DFT results

When the etch step (*Si)3Si• + BCl3(g) → (*Si)3SiCl + BCl2(g) (the dangling bond taking Cl from BCl3) on slab of Si(111) whose top-layer atoms are each capped with one H (1.15 nm² cell) is calculated with rev-vdW-DF2//r2SCAN+rVV10 (remark: r2SCAN+rVV10 missed its lab check on barriers; semilocal DFT tends to lower or remove radicals' barriers), the saddle-point energy relative to the separated-reactant asymptote is 0.59 eV and the backward activation energy Ea,b (adsorbed products as reference) is 0.03 eV. We ran r2SCAN with semicore states on an O atom (bonded to 2 In and 2 Zn at 1.96 to 2.24 Å) in a-In-Zn-O (cation ratio In:Zn = 2:1) (defect-free, quenched sample 2) (remark: such values missed their lab check; a learned potential made the glass) and found that its ¹⁷O quadrupole coupling C_Q (eQV_zz/h) is -3.13 MHz. When a Ga atom (bonded to 4 O; 3.67 Å from the defect) at interstitial H (charge +1; as a hydroxyl; nearest metals In at 2.7 Å, In at 2.7 Å, Ga at 2.8 Å, In at 2.8 Å and In at 2.9 Å) in a-In-Ga-O (cation ratio In:Ga = 1:1) is calculated with HSE06 on r2SCAN geometries (remark: such values missed their lab check; a learned potential made the glass; includes a lasting rearrangement of the glass), the C_Q(⁷¹Ga) is -12.5 MHz. When the gas-phase ion-pair formation e⁻ + C6H5F → C6H4F⁺ (SMILES Fc1[c]cccc1) + H⁻ + e⁻ (parent molecule: fluorobenzene) is calculated with ωB97M-V//ωB97X-D3(BJ) (remark: not checked against measurements), the 0 K thermochemical threshold energy is 13.04 eV. When the reaction [C4H9O3P]H* + MoCl5 → [C4H9O3P]MoCl4* + HCl at a full inhibitor layer of butylphosphonic acid (bound by BuPO3H2 + OH* → PC4H10O3* + H2O; 0.7 per nm²) on methylated a-SiO2 (SiOCH model) with 2.8 Si-CH3 and 1.4 OH per nm² (1.45 nm² cell, gas at 10 Pa) is calculated with transition-state theory on optB88-vdW//r2SCAN+rVV10 (remark: not checked against measurements; one patch of a glass that a learned potential made; the slab may have a lower form; with estimated vibrations), the Arrhenius activation energy of the reaction from the adsorbed state at 400 °C is 0.83 eV, the log10 of the first-order rate constant for reaction of the adsorbed species, in s⁻¹, at 400 °C is 7.0 and the decadic logarithm of the reaction probability per incident molecule at 400 °C is -0.8. When an interstitial boron atom (B_i) in m-HfO2 (in its lowest form at each charge) is calculated with HSE06 (remark: not checked against measurements), the formation energy change ΔE_form at the VBM for defect charge +1 and a -1.5% hydrostatic change in cell volume is 87 meV, the formation energy change ΔE_form at the VBM for defect charge +1 and a +1.5% hydrostatic change in cell volume is -98 meV, the change in defect formation energy at -2% biaxial strain in the (001) plane for charge state +1, with the Fermi level at the VBM is 219 meV, the change in defect formation energy at +2% biaxial strain in the (001) plane for charge state +1, with the Fermi level at the VBM is -284 meV, the ΔEf (q = +1, EF = E_VBM) at -1% strain under uniaxial stress along [100] is 51 meV and the ΔEf (q = +1, EF = E_VBM) at +1% strain under uniaxial stress along [100] is -54 meV. When a β-Ga2O3(100) slab in vacuum (6 cation layers, bulk space group C2/m) (indexed on a 12.2 × 3.0 × 5.8 Å cell, 2×1 cell, with 2 HCl taken up on each face per 35 Å² cell) is calculated with r2SCAN+rVV10 (remark: not checked against measurements), the surface energy σ (mean of both faces, relative to the crystal and free HCl at 0 K) is 0.0 J m⁻², the energy relative to the bulk β (C2/m) phase and free HCl at 0 K is 2.2 meV per cation and the reaction energy per HCl taken up by the bare film (negative if exothermic) is -0.967 eV. When the formation of [BF3(H2O)] and H2O from [BF2(OH)(H2O)] and HF in aqueous solution is calculated with DLPNO-CCSD(T)/CBS//B3LYP-D4 plus ωB97M-V/SMD solvation with no outer waters (remark: not checked against measurements, and ωB97M-V/SMD's mean absolute error on binding constants is 8.1 log units), the common logarithm of the reaction equilibrium constant at 25 °C is 5.5. When an O atom (bonded to 3 In and 1 Zn at 2.15 to 2.24 Å) in a-In-Zn-O (cation ratio In:Zn = 5:1) (defect-free, quenched sample 1) is calculated with r2SCAN (remark: such values missed their lab check; a learned potential made the glass), the ¹⁷O quadrupole coupling C_Q (eQV_zz/h) is 2.06 MHz and the electric field gradient asymmetry parameter is 0.70. When Mg migration by the interstitial mechanism in zinc-blende InP in F-43m (path: the lowest for long-range travel, charge +2) is calculated with PBEsol (remark: the same calculation in r2SCAN missed its lab check), the lowest eigenvalue of the saddle-point elastic dipole tensor relative to the orientation-averaged ground state (positive for lattice expansion) is -1.3 eV, the middle eigenvalue of ΔP = P_saddle − ⟨P_ground state⟩, with ⟨ ⟩ the average over orientations (positive for lattice expansion) is 2.0 eV and the ΔP_max, largest principal elastic dipole of the transition state after subtracting the orientation-averaged ground-state dipole (positive for dilatation of the crystal) is 2.0 eV. When the aqueous cleavage of the Si-C bond of Si(OH)3-CH2SiH3 (a cluster model of SiC or SiCO) by OH⁻ with N(CH3)4⁺ (3 further explicit waters, etchant at 1 mol/L, its parts already together, associative path) is calculated with LC-ωPBE-D3(BJ)/SMD//B3LYP-D4 (remark: this method missed its lab check), the maximum Gibbs energy rise from the reactants or any minimum to a later transition state at 25 °C is 116.5 kJ mol⁻¹ and the decadic logarithm of the Eyring–Polanyi rate per bond in s⁻¹ at 25 °C with the pre-formed etchant complex at 1 mol dm⁻³ is -7.6. We ran rev-vdW-DF2 on interstitial fluorine just below the rhodium (111) surface (1.8 F atoms/nm², most stable site 2.15 to 4.3 Å deep) (remark: this method missed its lab check on pure metals; metastable, as a structure with a displaced host atom lies lower) and found that its F absorption energy relative to gas-phase HF − ½ H2 (negative = exothermic) is 5.24 eV and its relative energy vs. surface F is 5.20 eV.